Computed values

KNa2BN2 (I4/mmm), (101) surface, another cut / r2SCAN+rVV10 (remark: may be polar) / surface energy σ: 0.85 J/m²
Si: silicon with 1 Pt and 1 H added, structure 167aac / our DFT code (PBEsol) / relative energy (starting structure = 0): -0.49 eV
SnPdMg (F$\bar{4}$3m) / LDA / heat of formation: -0.58 eV atom⁻¹
Ag-doped SnSe (10^19.55 cm⁻³) grown at 550 °C with an anion share of 1 / VASP (PBEsol) (remark: in holes, at the solubility limit) / common logarithm of the doping limit per cubic centimetre: 20.28
PdK$_{2}$Cl$_{4}$ (P4/mmm) / r2SCAN+rVV10 / theoretical density: 2.76 g/cm3 / energy above the lowest-energy combination of other phases: -47 meV atom⁻¹ / cohesive energy per atom: 3.31 eV atom⁻¹; vs experiment: density 2.67 g/cm³ (flotation)
Ga$_{8}$Ir$_{4}$Mg$_{3}$ (Pm$\bar{3}$m) / r²SCAN / mean atomic volume: 15.4 Å3/atom
cubic BN, doped with 10^18.7 cm⁻³ Be, grown at 1700 °C with anion share 1 and 10^−3.5 bar of hydrogen, annealed at 575 °C / HSE06 (33% exact exchange in cubic BN) with charge corrections (remark: hydrogen from H2 or its compound with the anion, whichever gives it the lower chemical potential) / acceptor level above the valence band maximum: 0.251 eV
AlSrF$_{5}$ (C2/c) / GGA-PBE / net magnetic moment μ: 0.00 μB per atom